| Crystal | Case | Functional | min. WBO(Co–O_L) | max WBI(Co–O) to the ligand | Co–Ow Wiberg bond index (min) | max. WBI(Co–OH2) |
|---|---|---|---|---|---|---|
| [Co(H3SiO4)2(H2O)4]⁺ cation in water | octahedral, singlet, ligand bound by 2 O, protonated at O ×6; ligand, in any protonation state: silicate | ωB97M-V/SMD//B3LYP-D4 with no outer waters | 0.45 | 0.48 | 0.28 | 0.34 |